{"compound": "orthorhombic Co4IrRh", "space_group": "Immm", "system": "193Ir Mössbauer spectrum", "method": "r2SCAN", "iridium isomer shift referenced to metallic iridium [mm/s]": 0.56}